Calculated properties

LAK on r2SCAN geometries predicts that an O atom (bonded to 2 In and 2 Ga; to 2 In and 1 Ga without the defect; 2.57 Å from the defect) at an O vacancy holding two H (charge 0; as two H on metals; the missing O was bonded to 1 In, 1 Ga and 1 Zn; nearest metals Ga at 1.7 Å, Zn at 2.0 Å, In at 2.6 Å, Zn at 3.0 Å and In at 3.6 Å) in low-density amorphous InGaZnO4 (5.24 g/cm³) (remark: such values missed their lab check; a learned potential made the glass; includes a lasting rearrangement of the glass) has a ¹⁷O quadrupole coupling constant (C_Q) of 3.69 MHz.

r2SCAN with semicore states gives an O atom (bonded to 2 In and 1 Ga at 1.86 to 2.15 Å) in amorphous oxide with a metal composition of In:Ga:Zn = 1:3:2 (quenched sample no. 8, free of defects) (remark: such values missed their lab check; a learned potential made the glass) a ¹⁷O quadrupole coupling constant (C_Q) of 4.81 MHz.

r2SCAN gives an O atom (neighbours Ga at 1.89 Å (which has 4 O), Ga at 1.93 Å (4 O), Ga at 2.07 Å (4 O); 3.15 Å from the defect) at an O vacancy (charge +2; the missing O was bonded to 2 Ga and 2 Zn; nearest metals Ga at 2.2 Å, Ga at 2.4 Å, Zn at 2.5 Å, Zn at 2.8 Å and Ga at 3.4 Å) in non-crystalline Ga-Zn oxide of metal composition Ga:Zn = 5:1 (remark: such values missed their lab check; a learned potential made the glass) a ¹⁷O quadrupole coupling constant (C_Q) of 6.08 MHz and a quadrupole asymmetry parameter η of 0.45.

HSE06 on r2SCAN geometries predicts that an O atom (bonded to 3 Ga; 3.19 Å from the defect) at interstitial H (charge -1; as a hydroxyl; nearest metals Ga at 2.4 Å, Ga at 2.4 Å, Ga at 2.9 Å, Ga at 3.3 Å and Ga at 3.4 Å) in amorphous Ga2O3 (remark: such values missed their lab check; a learned potential made the glass; metals trap two of the electrons; includes a lasting rearrangement of the glass) has a ¹⁷O quadrupole coupling constant (C_Q) of 4.43 MHz.

r2SCAN predicts that an O atom (neighbours Ga at 2.01 Å (which has 4 O), In at 2.17 Å (5 O), In at 2.19 Å (6 O), In at 2.22 Å (5 O); 1.63 Å from the defect) at an O vacancy (charge +2; the missing O was bonded to 4 In; nearest metals In at 2.1 Å, In at 2.2 Å, In at 2.2 Å, In at 2.2 Å and Ga at 3.4 Å) in non-crystalline In-Ga oxide of metal composition In:Ga = 1:1 (remark: such values missed their lab check; a learned potential made the glass) has a ¹⁷O quadrupole coupling constant (C_Q) of 2.17 MHz and a quadrupole asymmetry parameter η of 0.31.

r2SCAN with semicore states predicts that an O atom (bonded to 2 In and 1 Ga at 1.86 to 2.14 Å) in non-crystalline In-Ga oxide of metal composition In:Ga = 2:1 (quenched sample no. 8, free of defects) (remark: such values missed their lab check; a learned potential made the glass) has a ¹⁷O quadrupole coupling constant (C_Q) of 5.34 MHz.

r2SCAN with semicore states predicts that an O atom (bonded to 2 In and 1 Zn at 1.93 to 2.10 Å) in non-crystalline In-Zn oxide of metal composition In:Zn = 1:3 (quenched sample no. 5, free of defects) (remark: such values missed their lab check; a learned potential made the glass) has a ¹⁷O quadrupole coupling constant (C_Q) of 5.42 MHz.

HSE06 on r2SCAN geometries gives an O atom (bonded to 4 In; 2.97 Å from the defect) at an O vacancy (charge 0; the missing O was bonded to 3 In; nearest metals In at 2.1 Å, In at 2.2 Å, In at 2.8 Å, In at 3.6 Å and In at 3.6 Å) in amorphous oxide with a metal composition of In:Ga:Zn = 10:1:1 (remark: such values missed their lab check; a learned potential made the glass; it may ionize in a larger cell; includes a lasting rearrangement of the glass) a ¹⁷O quadrupole coupling constant (C_Q) of -2.28 MHz.

LAK on r2SCAN geometries predicts that an O atom (bonded to 1 In and 2 Ga; to 2 In and 1 Ga without the defect; 3.29 Å from the defect) at an O vacancy holding two H (charge +2; as one H on metal and a hydroxyl; the missing O was bonded to 2 In and 2 Ga; nearest metals Ga at 1.9 Å, Ga at 2.4 Å, In at 2.5 Å, In at 3.0 Å and In at 3.4 Å) in amorphous oxide with a metal composition of In:Ga:Zn = 2:3:1 (remark: such values missed their lab check; a learned potential made the glass) has a ¹⁷O quadrupole coupling constant (C_Q) of 4.39 MHz.

r2SCAN predicts that an O atom (bonded to 2 In, 1 Ga and 1 Zn; 2.82 Å from the defect) at an O vacancy with one H 3.4 Å away (charge -1; as H on metal; the missing O was bonded to 1 In, 1 Ga and 2 Zn; the metals nearest to the vacant site are In at 1.4 Å, In at 2.1 Å, In at 2.1 Å, Zn at 3.0 Å and Ga at 3.4 Å) in amorphous oxide with a metal composition of In:Ga:Zn = 4:2:3 (remark: such values missed their lab check; a learned potential made the glass; metals trap two of the electrons, and in HSE06 such forms are almost never as stable as charge +1) has a ¹⁷O quadrupole coupling constant (C_Q) of -2.27 MHz and a quadrupole asymmetry parameter η of 0.52.

r2SCAN predicts that an O atom (bonded to 3 In and 1 Zn; 3.77 Å from the defect) at an O vacancy holding one H (charge +1; as H on metal; the missing O was bonded to 2 In and 2 Zn; nearest metals Zn at 1.9 Å, Zn at 1.9 Å, In at 2.1 Å, In at 2.5 Å and Zn at 3.7 Å) in amorphous oxide with a metal composition of In:Ga:Zn = 3:1:1 (remark: such values missed their lab check; a learned potential made the glass) has a ¹⁷O quadrupole coupling constant (C_Q) of -1.65 MHz and a quadrupole asymmetry parameter η of 0.30.

LAK on r2SCAN geometries predicts that an O atom (bonded to 1 Ga and 2 Zn; 3.88 Å from the defect) at an O vacancy holding one H (charge -1; as H on metal; the missing O was bonded to 1 Ga and 3 Zn; nearest metals Zn at 1.3 Å, Ga at 1.7 Å, Zn at 2.0 Å, Zn at 2.1 Å and Zn at 3.2 Å) in non-crystalline Ga-Zn oxide of metal composition Ga:Zn = 1:2 (remark: such values missed their lab check; a learned potential made the glass; it may ionize in a larger cell; metals trap two of the electrons, and in HSE06 such forms are almost never as stable as charge +1) has a ¹⁷O quadrupole coupling constant (C_Q) of 4.54 MHz.

HSE06 on r2SCAN geometries gives an O atom (neighbours Ga at 1.82 Å (which has 5 O), Ga at 1.85 Å (4 O), In at 2.09 Å (6 O); 3.66 Å from the defect) at interstitial H (charge -1; as H on metal; nearest metals Ga at 1.5 Å, Ga at 1.9 Å, Ga at 2.8 Å, In at 3.0 Å and Ga at 3.1 Å) in non-crystalline In-Ga oxide of metal composition In:Ga = 1:2 (remark: such values missed their lab check; a learned potential made the glass; usually not the lowest form at this charge) a ¹⁷O quadrupole coupling constant (C_Q) of 5.02 MHz and a quadrupole asymmetry parameter η of 0.36.

r2SCAN gives an O atom (bonded to 3 In; 2.96 Å from the defect) at interstitial H (charge -1; as H on metal; nearest metals In at 1.9 Å, In at 2.0 Å, In at 2.9 Å, In at 3.3 Å and In at 3.4 Å) in amorphous In2O3 (remark: such values missed their lab check; a learned potential made the glass; the structure isn't a minimum in HSE06; usually not the lowest form at this charge) a ¹⁷O quadrupole coupling constant (C_Q) of 5.20 MHz and a quadrupole asymmetry parameter η of 0.51.

HSE06 on r2SCAN geometries predicts that an O atom (bonded to 3 In; 2.75 Å from the defect) at interstitial H (charge -1; as H on metal; nearest metals Zn at 1.7 Å, In at 2.1 Å, In at 3.0 Å, Zn at 3.3 Å and In at 3.9 Å) in non-crystalline In-Zn oxide of metal composition In:Zn = 2:1 (remark: such values missed their lab check; a learned potential made the glass; usually not the lowest form at this charge) has a ¹⁷O quadrupole coupling constant (C_Q) of 4.89 MHz.

r2SCAN with semicore states gives an O atom (bonded to 4 Zn at 1.92 to 1.98 Å) in amorphous In-Ga-Zn oxide (In:Ga:Zn = 2:1:2) (defect-free, quenched sample 6) (remark: such values missed their lab check; a learned potential made the glass) a ¹⁷O quadrupole coupling constant (C_Q) of -1.45 MHz.

r2SCAN gives an O atom (bonded to 2 Ga and 1 Zn; 3.30 Å from the defect) at interstitial H (charge -1; as a hydroxyl; nearest metals Ga at 2.3 Å, Zn at 2.5 Å, Ga at 2.5 Å, Ga at 2.8 Å and Zn at 3.0 Å) in amorphous oxide with a metal composition of In:Ga:Zn = 1:1:2 (remark: such values missed their lab check; a learned potential made the glass; metals trap two of the electrons, and in HSE06 such forms are almost never as stable as charge +1; includes a lasting rearrangement of the glass) a ¹⁷O quadrupole coupling constant (C_Q) of 5.08 MHz and a quadrupole asymmetry parameter η of 0.24.

LAK on r2SCAN geometries predicts that an O atom (bonded to 2 Ga and 1 Zn at 1.81 to 2.05 Å) in non-crystalline Ga-Zn oxide of metal composition Ga:Zn = 2:1 (quenched sample no. 6, free of defects) (remark: such values missed their lab check; a learned potential made the glass) has a ¹⁷O quadrupole coupling constant (C_Q) of 4.04 MHz.

HSE06 on r2SCAN geometries gives an O atom (bonded to 1 Ga and 2 Zn; 3.11 Å from the defect) at interstitial H (charge +1; as a hydroxyl; nearest metals Zn at 2.4 Å, Zn at 2.5 Å, Zn at 2.5 Å, Zn at 2.6 Å and Zn at 2.6 Å) in amorphous Ga-Zn oxide (Ga:Zn = 1:5) (remark: such values missed their lab check; a learned potential made the glass) a ¹⁷O quadrupole coupling constant (C_Q) of 6.09 MHz.

HSE06 on r2SCAN geometries predicts that an O atom (bonded to 1 In, 1 Ga and 1 Zn; 3.86 Å from the defect) at an O vacancy holding one H (charge +1; as H on metal; the missing O was bonded to 1 In and 2 Ga; nearest metals Ga at 2.0 Å, In at 2.1 Å, Ga at 2.2 Å, Ga at 3.1 Å and In at 3.6 Å) in amorphous In-Ga-Zn oxide (In:Ga:Zn = 1:4:1) (remark: such values missed their lab check; a learned potential made the glass) has a ¹⁷O quadrupole coupling constant (C_Q) of 5.21 MHz.

LAK on r2SCAN geometries predicts that an O atom (bonded to 1 Ga and 2 Zn; 2.86 Å from the defect) at an O vacancy holding two H (charge 0; as two H on metals; the missing O was bonded to 1 Ga and 3 Zn; nearest metals Zn at 1.9 Å, Zn at 2.0 Å, Zn at 2.5 Å, Ga at 3.2 Å and Zn at 3.3 Å) in amorphous oxide with a metal composition of In:Ga:Zn = 2:1:3 (remark: such values missed their lab check; a learned potential made the glass) has a ¹⁷O quadrupole coupling constant (C_Q) of 4.43 MHz.

LAK on r2SCAN geometries gives an O atom (bonded to 1 In, 2 Ga and 1 Zn; 3.56 Å from the defect) at interstitial H (charge +1; as a hydroxyl; nearest metals Ga at 2.3 Å, In at 2.6 Å, Ga at 2.8 Å, Ga at 2.8 Å and Ga at 2.9 Å) in amorphous In-Ga-Zn oxide (In:Ga:Zn = 1:2:1) (remark: such values missed their lab check; a learned potential made the glass) a ¹⁷O quadrupole coupling constant (C_Q) of 3.03 MHz.

r2SCAN with semicore states gives an O atom (bonded to 1 In and 3 Zn at 1.98 to 2.05 Å) in non-crystalline In-Zn oxide of metal composition In:Zn = 1:2 (quenched sample no. 6, free of defects) (remark: such values missed their lab check; a learned potential made the glass) a ¹⁷O quadrupole coupling constant (C_Q) of -2.08 MHz.

r2SCAN with semicore states gives an O atom (bonded to 1 Ga and 3 Zn at 1.89 to 2.12 Å) in amorphous oxide with a metal composition of In:Ga:Zn = 1:3:6 (quenched sample no. 8, free of defects) (remark: such values missed their lab check; a learned potential made the glass; the sign means little, as η is near 1) a ¹⁷O quadrupole coupling constant (C_Q) of 3.53 MHz.